Computed values

Calculations on SiMe3(OH) adsorbed on bare Si(100), with buckled dimers (p(2×2)) (coverage 0.85 per nm², intact) with r2SCAN+rVV10 (remark: at best metastable, as a reacted form is lower in r2SCAN+rVV10) yield a deformation energy of the surface of 0.26 eV, a deformation energy of the adsorbate of 0.22 eV, an interaction energy of the deformed adsorbate and surface of -1.85 eV and a nonlocal dispersion term of the adsorption energy of -0.31 eV.
With ωB97M-V/SMD//B3LYP-D4, we obtain for the aqueous oxidation of the Ge-Ge bond of GeH2(GeH3)-GeH3 (a cluster model of germanium) by H2O2 with H3O⁺ (3 extra waters included explicitly, relative to the preassociated etchant at 1 M, single-step oxidation path) (remark: this method missed its lab check; probably too high, as this functional overestimates saddles with a long O-O bond; ωB97M-V's barriers for Ge and SiGe are far above those from measured etch rates) a gas-phase electronic part of the Gibbs energy barrier at 25 °C of 42.1 kJ/mol, a continuum solvation part of the Gibbs energy barrier at 25 °C of 61.2 kJ/mol, a zero-point part of the Gibbs energy barrier at 25 °C of -4.0 kJ/mol, a thermal enthalpy part of the Gibbs energy barrier at 25 °C of 3.0 kJ/mol and an entropic (-TΔS) part of the Gibbs energy barrier at 25 °C of 45.9 kJ/mol.
With GGA-PBEsol, we obtain for fcc Cu Σ9 (114)[1$\bar{1}$0] symmetrical tilt grain boundary with Al impurity (one solute per 1.08 nm² of boundary area) (remark: the same calculation in r2SCAN missed its lab check) a segregation energy from a substitutional site in bulk Cu (negative if bound) (most stable site) of -0.11 eV.
Calculations on the gas-phase dissociation GaCl3(SMe2) → GaCl3 + Me2S with ωB97M-V//ωB97X-D3(BJ) (remark: not checked against measurements) yield a bond dissociation energy at 0 K of 1.14 eV.
Calculations on the reaction Ta-O + NH3 → Ta-NH2 + H-O of one molecule with one Ta-O bond in glassy Ta$_{2}$O$_{5}$ (for one 2.04 Å Ta–O bond chosen for its low-energy transition state, attacked Ta coordinated by 6 O, leaving O by 2 Ta, Ta–O–Ta angle 110°) with rev-vdW-DF2 on r2SCAN+rVV10 geometries (remark: barely checked against measurements; a learned potential made the glass; other bonds change too; probably about 0.2 eV too low, to judge by coupled cluster on molecules; the search is unsure in glasses with a metal; the attacked bond doesn't fully break) yield a transition-state energy (relative to the free gas and the empty glass) of 0.45 eV.
Calculations on the SiOF⁺ + OH⁻ channel in the electron-impact ion-pair dissociation of gas-phase SiOF(OH) with B2GP-PLYP-D3(BJ)//ωB97X-D3(BJ) (remark: not checked against measurements) yield a thermochemical threshold energy at 0 K of 13.57 eV.
Calculations on the CH$_{2}$CHCH$_{2}$ adsorbate on Mo(110) with rev-vdW-DF2 yield a net Bader charge on the adsorbate of -0.91 e, a work function change on adsorption (one adsorbate per 1.12 nm²) of -0.50 eV and a highest harmonic wavenumber of the adsorbate of 3070 cm-1.
Calculations on Gd-doped m-HfO$_{2}$ (P21/c), 12.5 cat% Gd, with 3.12% compensating O vacancies (+2% biaxial strain relative to the polar phase's (001) plane, lowest-energy orientation for this phase, one Hf$_{28}$Gd$_{4}$O$_{62}$ SQS cell) with LDA (remark: not checked against measurements) yield a shortest edge of the pseudocubic cell of 5.116 Å, a middle edge of the pseudocubic cell of 5.124 Å and a longest edge of the pseudocubic cell of 5.302 Å.